With r²SCAN, we obtain for orthorhombic samarium osmium oxide Sm3OsO7 [Cmcm, No. 63] a bulk modulus B0 of 148 GPa. With r²SCAN, we obtain for η-carbide Nb4Ni2C a bulk modulus B0 of 220 GPa.